## Rb₂PtCl₆ (Fm3̄m)
r²SCAN+rVV10 results
stiffness coefficient c11: 30.1 GPa
stiffness coefficient c12: 14.1 GPa
stiffness coefficient c44: 13.7 GPa

## β-Mn₂V₂O₇
r²SCAN+U results
stiffness coefficient c11: 108 GPa
stiffness coefficient c12: 79.2 GPa
stiffness coefficient c13: 92.5 GPa
stiffness coefficient c22: 138 GPa
stiffness coefficient c23: 97.3 GPa
stiffness coefficient c33: 179 GPa

## La₂MnCo₃As₄ (P4̄m2)
DFT-r2SCAN results
stiffness coefficient c11: 188 GPa
stiffness coefficient c12: 51.2 GPa
stiffness coefficient c13: 63.6 GPa
stiffness coefficient c33: 164 GPa
stiffness coefficient c44: 69.7 GPa
stiffness coefficient c66: 49.6 GPa

## Ba2SiAs2 (P21/c)
r²SCAN+rVV10 results
stiffness coefficient c11: 79.2 GPa
stiffness coefficient c12: 24.3 GPa
stiffness coefficient c13: 16.8 GPa
stiffness coefficient c22: 70.7 GPa
stiffness coefficient c23: 20.9 GPa
stiffness coefficient c33: 91.0 GPa

## Sc₄MnRu₅ (P4/mmm)
DFT-r2SCAN results
stiffness coefficient c11: 273 GPa
stiffness coefficient c12: 98.9 GPa
stiffness coefficient c13: 100 GPa
stiffness coefficient c33: 280 GPa
stiffness coefficient c44: 63.3 GPa
stiffness coefficient c66: 61.1 GPa

## LaMgInTe₃ (Cmcm)
r²SCAN+rVV10 results
remark: elastically unstable
stiffness coefficient c11: 53.1 GPa
stiffness coefficient c12: 19.5 GPa
stiffness coefficient c13: 13.8 GPa
stiffness coefficient c22: 29.0 GPa
stiffness coefficient c23: 11.9 GPa
stiffness coefficient c33: 51.3 GPa

## Al₂Sn₂Se₅ (C2/m)
r²SCAN+rVV10 results
stiffness coefficient c44: 8.2 GPa
stiffness coefficient c55: 6.9 GPa
stiffness coefficient c66: 11.7 GPa
stiffness coefficient c15: -1.7 GPa
stiffness coefficient c25: 0.2 GPa
stiffness coefficient c35: -7.1 GPa

## Ca₂Mg₁₂Al₇ (P3̄)
DFT-r2SCAN results
stiffness coefficient c11: 96.0 GPa
stiffness coefficient c12: 30.9 GPa
stiffness coefficient c13: 31.5 GPa
stiffness coefficient c33: 51.8 GPa
stiffness coefficient c44: 29.9 GPa
stiffness coefficient c14: -3.2 GPa

## Ba₂InWO₆ (I4/mmm)
r²SCAN+U results
stiffness coefficient c11: 271 GPa
stiffness coefficient c12: 107 GPa
stiffness coefficient c13: 95.5 GPa
stiffness coefficient c33: 283 GPa
stiffness coefficient c44: 67.8 GPa
stiffness coefficient c66: 88.2 GPa

## Ba₈Rh₃S (R3̄m)
r²SCAN+rVV10 results
stiffness coefficient c11: 34.3 GPa
stiffness coefficient c12: 12.7 GPa
stiffness coefficient c13: 7.2 GPa
stiffness coefficient c33: 13.3 GPa
stiffness coefficient c44: 4.1 GPa
stiffness coefficient c14: 1.4 GPa

## BaCaPt2 (P-6m2)
DFT-r2SCAN results
stiffness coefficient c11: 80.0 GPa
stiffness coefficient c12: 39.6 GPa
stiffness coefficient c13: 47.9 GPa
stiffness coefficient c33: 126 GPa
stiffness coefficient c44: 19.9 GPa

## LaMg5Rh2 (Immm)
DFT-r2SCAN results
stiffness coefficient c11: 83.4 GPa
stiffness coefficient c12: 49.9 GPa
stiffness coefficient c13: 43.2 GPa
stiffness coefficient c22: 110 GPa
stiffness coefficient c23: 33.5 GPa
stiffness coefficient c33: 104 GPa

## orthorhombic BaF₂
DFT-r2SCAN results
stiffness coefficient c11: 86.4 GPa
stiffness coefficient c12: 38.6 GPa
stiffness coefficient c13: 44.8 GPa
stiffness coefficient c22: 91.2 GPa
stiffness coefficient c23: 48.4 GPa
stiffness coefficient c33: 110 GPa

## VPdAu (C2/c)
DFT-r2SCAN results
stiffness coefficient c46: -20.7 GPa

## (N₂H₅)₄(P₄O₁₂) (P1̄)
r²SCAN+rVV10 results
stiffness coefficient c45: 1.5 GPa
stiffness coefficient c46: 0.2 GPa
stiffness coefficient c56: 3.9 GPa

## PN₄H₈Cl (Pbcn)
r²SCAN+rVV10 results
stiffness coefficient c44: 5.9 GPa
stiffness coefficient c55: 12.8 GPa
stiffness coefficient c66: 3.4 GPa

## Ca₂Ir₂Ge₂C (C2/m)
DFT-r2SCAN results
stiffness coefficient c11: 179 GPa
stiffness coefficient c12: 53.9 GPa
stiffness coefficient c13: 33.5 GPa
stiffness coefficient c22: 178 GPa
stiffness coefficient c23: 68.0 GPa
stiffness coefficient c33: 139 GPa

## C₂H₉FeNO₇P₂ (P1̄)
r²SCAN+U+rVV10 results
stiffness coefficient c11: 107 GPa
stiffness coefficient c12: 30.7 GPa
stiffness coefficient c13: 25.6 GPa
stiffness coefficient c22: 97.5 GPa
stiffness coefficient c23: 14.3 GPa
stiffness coefficient c33: 53.6 GPa

## chalcopyrite CdSnAs₂ (I4̄2d)
r²SCAN+rVV10 results
stiffness coefficient c11: 79.6 GPa
stiffness coefficient c12: 46.8 GPa
stiffness coefficient c13: 47.4 GPa
stiffness coefficient c33: 77.3 GPa
stiffness coefficient c44: 35.2 GPa
stiffness coefficient c66: 34.0 GPa

## Ba₂GeS₄ (P2₁/m)
r²SCAN+rVV10 results
stiffness coefficient c46: -2.8 GPa

## CaMn₄Ga₈ (I4/mmm)
DFT-r2SCAN results
stiffness coefficient c11: 147 GPa
stiffness coefficient c12: 39.5 GPa
stiffness coefficient c13: 33.0 GPa
stiffness coefficient c33: 122 GPa
stiffness coefficient c44: 45.0 GPa
stiffness coefficient c66: 40.5 GPa

## TmAuGe (P6₃mc)
DFT-r2SCAN results
stiffness coefficient c11: 189 GPa
stiffness coefficient c12: 107 GPa
stiffness coefficient c13: 62.0 GPa
stiffness coefficient c33: 145 GPa
stiffness coefficient c44: 62.2 GPa

## GaZrSe (P4/nmm)
DFT-r2SCAN results
stiffness coefficient c11: 151 GPa
stiffness coefficient c12: 127 GPa
stiffness coefficient c13: 68.8 GPa
stiffness coefficient c33: 144 GPa
stiffness coefficient c44: 67.8 GPa
stiffness coefficient c66: 100 GPa

## ScNiAl₂ (Cmcm)
DFT-r2SCAN results
stiffness coefficient c11: 203 GPa
stiffness coefficient c12: 67.4 GPa
stiffness coefficient c13: 97.5 GPa
stiffness coefficient c22: 188 GPa
stiffness coefficient c23: 65.0 GPa
stiffness coefficient c33: 178 GPa

## Dy(IO₃)₃·2H₂O (P1̄)
r²SCAN+rVV10 results
stiffness coefficient c45: -3.5 GPa
stiffness coefficient c46: -3.5 GPa
stiffness coefficient c56: 1.1 GPa

## Sm2RuGe2 (C2/m)
DFT-r2SCAN results
stiffness coefficient c11: 141 GPa
stiffness coefficient c12: 70.4 GPa
stiffness coefficient c13: 46.8 GPa
stiffness coefficient c22: 162 GPa
stiffness coefficient c23: 65.8 GPa
stiffness coefficient c33: 178 GPa

## YSc₅S₆ (C2/m)
DFT-r2SCAN results
stiffness coefficient c44: 84.7 GPa
stiffness coefficient c55: 83.7 GPa
stiffness coefficient c66: 59.6 GPa
stiffness coefficient c15: -34.5 GPa
stiffness coefficient c25: 34.7 GPa
stiffness coefficient c35: 0.0 GPa

## Au(BF4)F (P4/n)
DFT-r2SCAN results
stiffness coefficient c16: 8.9 GPa

## Sr₅Zn₂Al (I4/mcm)
DFT-r2SCAN results
stiffness coefficient c11: 37.6 GPa
stiffness coefficient c12: 17.0 GPa
stiffness coefficient c13: 16.9 GPa
stiffness coefficient c33: 36.3 GPa
stiffness coefficient c44: 18.3 GPa
stiffness coefficient c66: 14.3 GPa

## C₆H₆OS₄ (Cc)
r²SCAN+rVV10 results
stiffness coefficient c11: 23.2 GPa
stiffness coefficient c12: 8.0 GPa
stiffness coefficient c13: 7.7 GPa
stiffness coefficient c22: 14.8 GPa
stiffness coefficient c23: 8.4 GPa
stiffness coefficient c33: 22.8 GPa

## YScAu₄Al₂ (R3̄m)
DFT-r2SCAN results
stiffness coefficient c11: 176 GPa
stiffness coefficient c12: 98.5 GPa
stiffness coefficient c13: 95.5 GPa
stiffness coefficient c33: 98.2 GPa
stiffness coefficient c44: 39.0 GPa
stiffness coefficient c14: -17.5 GPa

## SrP₁₅ (P1̄)
r²SCAN+rVV10 results
stiffness coefficient c45: -1.4 GPa
stiffness coefficient c46: -4.4 GPa
stiffness coefficient c56: -8.3 GPa